Simulation summary

LAK ΔSCF on r2SCAN geometries predicts that an O atom (neighbours Ga at 2.00 Å (which has 6 O), In at 2.17 Å (4 O), In at 2.21 Å (5 O), Ga at 2.23 Å (4 O); 2.57 Å from the defect) at an O vacancy holding one H (charge +1; as H on metal; the missing O was bonded to 2 In and 1 Ga; nearest metals Ga at 1.9 Å, In at 2.1 Å, In at 2.7 Å, In at 3.5 Å and In at 3.6 Å) in a-InGaZnO4 (remark: not checked against measurements; a learned potential made the glass; without the cell's charged background, about 0.2 eV higher per unit of positive charge) has a core-level O 1s binding-energy shift (relative to its element's mean in the defect-free film) of -0.49 eV. r2SCAN ΔSCF predicts that an O atom (neighbours In at 2.07 Å (which has 5 O), Zn at 2.12 Å (4 O), In at 2.21 Å (6 O), In at 2.55 Å (5 O); 2.93 Å from the defect) at an O vacancy (charge +2; the missing O was bonded to 3 In; nearest metals In at 1.9 Å, In at 2.1 Å, In at 2.6 Å, Zn at 2.9 Å and Zn at 3.3 Å) in a-In-Zn-O (cation ratio In:Zn = 1:1) (remark: not checked against measurements; a learned potential made the glass; without the cell's charged background, about 0.2 eV higher per unit of positive charge) has a core-level O 1s binding-energy shift (relative to its element's mean in the defect-free film) of 0.11 eV. HSE06 ΔSCF on r2SCAN+rVV10 geometries predicts that an O atom (bonded to H and C) of intact adsorbed acetic acid on clean (110)-oriented GaAs surface (coverage = 0.74/nm2) (remark: not checked against measurements; less sure, as electrons probably drifted into a level that the hole pulls down) has a core-level O 1s binding-energy shift (relative to O bonded to H and C in gaseous AcOH) of -1.14 eV. PBEsol ΔSCF on HSE06 geometries gives an O atom (bonded to 2 Si at 1.63 Å with an angle of 127°; 2.7 Å from the defect's centre; 2.9 Å into the amorphous SiO2 from the interface) at a Si dangling bond (backed by three Si, a model of the Pb1 centre) with added OH (charge 0; 0.5 Å into the amorphous SiO2 from the interface) in a stack of SiO2 on Si(001) (remark: atoms' shifts narrowly missed their lab check; one small model of the interface) a core-level O 1s binding-energy shift (relative to the same atom without the defect) of 0.30 eV, an initial-state part of the O 1s shift (relative to the same atom without the defect) of 0.38 eV and a final-state (screening) part of the O 1s shift (relative to the same atom without the defect) of -0.08 eV. r2SCAN ΔSCF on r2SCAN+rVV10 geometries predicts that an O atom (bonded to C, and to Ir of the surface) of intact adsorbed COS on clean (111) surface of iridium (coverage = 0.98/nm2) (remark: not checked against measurements; at best metastable, as a reacted form is lower) has a core-level O 1s binding-energy shift (relative to O bonded to C in gaseous COS, after adding the adsorbate-free surface's work function) of -3.47 eV, an initial-state part of the O 1s shift (relative to O bonded to C in gaseous COS, after adding the adsorbate-free surface's work function) of 0.21 eV and a final-state (screening) part of the O 1s shift (relative to O bonded to C in gaseous COS, after adding the adsorbate-free surface's work function) of -3.68 eV. r2SCAN ΔSCF predicts that Al on Si's site next to C on O's site in α-quartz SiO2 (P3221) (charge +1, atom: O with 1 C at 1.29 Å and 1 Si at 1.74 Å, 1.3 Å from the defect) (remark: such values missed their lab check) has a core-level O 1s binding-energy shift (relative to the perfect crystal) of 2.71 eV, an initial-state part of the O 1s shift (relative to the perfect crystal) of 3.38 eV and a final-state (screening) part of the O 1s shift (relative to the perfect crystal) of -0.67 eV. HSE06 ΔSCF on r2SCAN geometries gives an O atom (neighbours Zn at 1.88 Å (which has 3 O), Zn at 1.94 Å (4 O), In at 2.03 Å (6 O); 3.02 Å from the defect) at an O vacancy (charge 0; the missing O was bonded to 1 In and 3 Zn; nearest metals Zn at 1.5 Å, Zn at 1.6 Å, In at 2.0 Å, Zn at 3.1 Å and Ga at 3.6 Å) in In-Ga-Zn oxide (amorphous, 2:1:2 metal atomic ratio) (remark: not checked against measurements; a learned potential made the glass) a core-level O 1s binding-energy shift (relative to its element's mean in the defect-free film) of -0.53 eV. LAK ΔSCF on r2SCAN geometries predicts that an O atom (neighbours Zn at 1.89 Å (which has 4 O), Zn at 1.96 Å (4 O), In at 2.05 Å (4 O), In at 2.62 Å (6 O); 1.84 Å from the defect) at an O vacancy (charge +2; the missing O was bonded to 2 In, 1 Ga and 1 Zn; nearest metals Zn at 2.0 Å, In at 2.2 Å, Ga at 2.3 Å, In at 2.6 Å and Zn at 3.1 Å) in In-Ga-Zn oxide (amorphous, 4:2:3 metal atomic ratio) (remark: not checked against measurements; a learned potential made the glass; without the cell's charged background, about 0.2 eV higher per unit of positive charge) has a core-level O 1s binding-energy shift (relative to its element's mean in the defect-free film) of 0.57 eV. LAK ΔSCF on r2SCAN geometries predicts that an O atom (neighbours Zn at 1.91 Å (which has 4 O), Zn at 1.93 Å (4 O), Zn at 2.01 Å (4 O), Ga at 2.23 Å (5 O)) in In-Ga-Zn oxide (amorphous, 1:3:2 metal atomic ratio) (sample 5, generated by quenching, no defect introduced) (remark: not checked against measurements; a learned potential made the glass) has a core-level O 1s binding-energy shift (relative to its element's mean in the defect-free film) of -0.54 eV. PBEsol ΔSCF on r2SCAN+rVV10 geometries predicts that an O atom (bonded to C, and to Zr of the surface) of intact adsorbed acetic acid on bare monoclinic-phase ZrO2 (-111) substrate (coverage = 0.75/nm2) (remark: not checked against measurements; at best metastable, as a reacted form is lower) has a core-level O 1s binding-energy shift (relative to O bonded to C in gaseous AcOH) of -1.83 eV. r2SCAN ΔSCF predicts that an O atom (neighbours Ga at 1.87 Å (which has 4 O), Zn at 1.88 Å (3 O), Zn at 1.91 Å (4 O); 2.86 Å from the defect) at an O vacancy (charge +2; the missing O was bonded to 2 In and 2 Zn; nearest metals In at 2.4 Å, Zn at 2.5 Å, Zn at 2.5 Å, In at 2.7 Å and Zn at 3.0 Å) in In-Ga-Zn oxide (amorphous, 5:1:3 metal atomic ratio) (remark: not checked against measurements; a learned potential made the glass; without the cell's charged background, about 0.2 eV higher per unit of positive charge) has a core-level O 1s binding-energy shift (relative to its element's mean in the defect-free film) of 0.38 eV. LAK ΔSCF on r2SCAN geometries predicts that an O atom (neighbours Zn at 2.01 Å (which has 4 O), In at 2.15 Å (5 O), In at 2.16 Å (6 O), Zn at 2.18 Å (5 O)) in In-Ga-Zn oxide (amorphous, 1:1:4 metal atomic ratio) (sample 2, generated by quenching, no defect introduced) (remark: not checked against measurements; a learned potential made the glass) has a core-level O 1s binding-energy shift (relative to its element's mean in the defect-free film) of -0.65 eV. r2SCAN ΔSCF gives an O atom (neighbours Ga at 1.88 Å (which has 5 O), In at 2.05 Å (6 O), In at 2.18 Å (6 O); 2.75 Å from the defect) at interstitial H (charge -1; as H on metal; nearest metals Ga at 1.5 Å, Ga at 2.6 Å, Ga at 2.9 Å, In at 2.9 Å and In at 3.3 Å) in a-In-Ga-O (cation ratio In:Ga = 2:1) (remark: not checked against measurements; a learned potential made the glass; usually not the lowest form at this charge; includes a lasting rearrangement of the glass; without the cell's charged background, about 0.2 eV higher per unit of positive charge) a core-level O 1s binding-energy shift (relative to its element's mean in the defect-free film) of -0.86 eV. HSE06 ΔSCF on r2SCAN geometries gives Se on O's site in beta-Ga2O3 (C2/m) (charge 0, on the O site with 3 Ga at 1.84 to 1.94 Å, atom: O with 3 Ga at 1.82 to 1.91 Å, 3.2 Å from the defect) (remark: such values missed their lab check) a core-level O 1s binding-energy shift (relative to the same site in the perfect crystal) of 0.09 eV and a core-level O 1s binding-energy shift (relative to the mean over O's sites in the perfect crystal) of 0.22 eV. PBEsol ΔSCF on HSE06 geometries predicts that an O atom (bonded to 1 H at 0.97 Å, 2 Zn at 2.10 to 2.12 Å and 1 Hf at 2.25 Å; bonded to the added H; 1.3 Å into the amorphous InGaZn4O7 from the interface) at an O vacancy with added 2 H (charge +4; 1.2 Å into the amorphous InGaZn4O7 from the interface) in a stack of amorphous InGaZn4O7 capped with amorphous HfO2 (remark: atoms' shifts narrowly missed their lab check; one small model of the interface; includes a wider rearrangement of the stack; the passivant doesn't stay bonded at the defect) has a core-level O 1s binding-energy shift (relative to the mean line inside the amorphous InGaZn4O7 without the defect) of 2.49 eV, an initial-state part of the O 1s shift (relative to the mean line inside the amorphous InGaZn4O7 without the defect) of 1.73 eV and a final-state (screening) part of the O 1s shift (relative to the mean line inside the amorphous InGaZn4O7 without the defect) of 0.76 eV. r2SCAN ΔSCF predicts that an O atom (of a hydroxyl; neighbours In at 2.18 Å (which has 5 O), In at 2.28 Å (6 O), In at 2.38 Å (5 O); H at 0.977 Å; 0.98 Å from the defect) at interstitial H (charge +1; as a hydroxyl; nearest metals In at 2.6 Å, Ga at 2.6 Å, In at 2.7 Å, Ga at 2.8 Å and In at 2.8 Å) in In-Ga-Zn oxide (amorphous, 2:1:1 metal atomic ratio) (remark: a learned potential made the glass; without the cell's charged background, about 0.2 eV higher per unit of positive charge) has a core-level O 1s binding-energy shift (relative to its element's mean in the defect-free film) of 1.74 eV. RPBE ΔSCF on r2SCAN+rVV10 geometries gives an O atom (bonded to C, and to Mo of the surface; accepting an H bond from O) of intact adsorbed acetylacetone (enol) on clean (110) surface of molybdenum (coverage = 0.89/nm2) (remark: not checked against measurements) a core-level O 1s binding-energy shift (relative to O bonded to C in gaseous Hacac, after adding the adsorbate-free surface's work function) of -1.51 eV. PBEsol ΔSCF on r2SCAN geometries gives an O atom (bonded to 1 Al at 1.76 Å and 2 Hf at 2.03 to 2.08 Å; bonded to the added Al; 4.0 Å into the amorphous HfO2 from the electrode's outer plane) at Al on Hf's site (3.1 Å into the amorphous HfO2 from the electrode's outer plane) in a stack of amorphous HfO2 between TiN(001) electrodes with 5.2 more O per nm² (remark: atoms' shifts narrowly missed their lab check; one small model of the interface; the stack has a lower, rebuilt form; includes a wider rearrangement of the stack; the shift's zero is unsure by a few tenths of an eV) a core-level O 1s binding-energy shift (relative to the mean line 3 to 5.5 Å from the metal in the amorphous HfO2 without the defect) of -0.36 eV, an initial-state part of the O 1s shift (relative to the mean line 3 to 5.5 Å from the metal in the amorphous HfO2 without the defect) of -0.70 eV and a final-state (screening) part of the O 1s shift (relative to the mean line 3 to 5.5 Å from the metal in the amorphous HfO2 without the defect) of 0.34 eV. RPBE ΔSCF on r2SCAN+rVV10 geometries gives an O atom (in CO; bonded to C) of reacted COS (split into CO (on Cu) and S (on Cu)) on clean (111) surface of copper (coverage = 1.14/nm2) (remark: not checked against measurements; other products may be lower) a core-level O 1s binding-energy shift (relative to O bonded to C in gaseous COS, after adding the adsorbate-free surface's work function) of -4.27 eV. HSE06 ΔSCF on r2SCAN geometries predicts that an O atom (neighbours Zn at 1.95 Å (which has 4 O), Zn at 1.98 Å (4 O), In at 2.19 Å (6 O), Zn at 2.30 Å (4 O); 2.65 Å from the defect) at interstitial H (charge -1; as H on metal; nearest metals Zn at 1.6 Å, Zn at 1.8 Å, Zn at 1.8 Å, Zn at 2.5 Å and Zn at 3.3 Å) in a-In-Zn-O (cation ratio In:Zn = 1:3) (remark: not checked against measurements; a learned potential made the glass; usually not the lowest form at this charge; without the cell's charged background, about 0.2 eV higher per unit of positive charge) has a core-level O 1s binding-energy shift (relative to its element's mean in the defect-free film) of -0.76 eV. PBEsol ΔSCF on r2SCAN geometries predicts that F on O's site in rutile GeO2 (P42/mnm) (charge +1, atom: O with 3 Ge at 1.86 to 1.95 Å and 1 F at 2.40 Å, 2.4 Å from the defect) (remark: such values missed their lab check) has a core-level O 1s binding-energy shift (relative to the perfect crystal) of 0.68 eV. HSE06 ΔSCF on r2SCAN geometries predicts that an O atom (neighbours Ga at 1.95 Å (which has 4 O), In at 2.22 Å (5 O), In at 2.25 Å (6 O), In at 2.47 Å (5 O); 3.87 Å from the defect) at interstitial H (charge -1; as H on metal; nearest metals Ga at 1.5 Å, Ga at 1.9 Å, Ga at 3.1 Å, Ga at 3.6 Å and In at 3.8 Å) in In-Ga-Zn oxide (amorphous, 2:3:1 metal atomic ratio) (remark: not checked against measurements; a learned potential made the glass; usually not the lowest form at this charge; includes a lasting rearrangement of the glass; without the cell's charged background, about 0.2 eV higher per unit of positive charge) has a core-level O 1s binding-energy shift (relative to its element's mean in the defect-free film) of -0.27 eV. PBEsol ΔSCF on r2SCAN geometries gives Hf-site Ga in ordered Hf0.5Zr0.5O2 (No. 7) (polar orthorhombic phase, Hf and Zr in alternate (001) planes, charge -1, atom: O with 1 Ga at 2.10 Å, 2 Zr at 2.11 to 2.26 Å and 1 Hf at 2.29 Å, 2.1 Å from the defect) (remark: such values missed their lab check) a core-level O 1s binding-energy shift (relative to the same site in the perfect crystal) of -0.46 eV and a core-level O 1s binding-energy shift (relative to the mean over O's sites in the perfect crystal) of -0.23 eV. r2SCAN ΔSCF on r2SCAN+rVV10 geometries predicts that an O atom (bonded to H and O) of intact adsorbed H2O2 on clean (110)-oriented NiAl surface (coverage = 1.08/nm2) (remark: not checked against measurements; at best metastable, as a reacted form is lower) has a core-level O 1s binding-energy shift (relative to O bonded to H and O in gaseous H2O2, after adding the adsorbate-free surface's work function) of -4.40 eV, an initial-state part of the O 1s shift (relative to O bonded to H and O in gaseous H2O2, after adding the adsorbate-free surface's work function) of 0.94 eV and a final-state (screening) part of the O 1s shift (relative to O bonded to H and O in gaseous H2O2, after adding the adsorbate-free surface's work function) of -5.34 eV.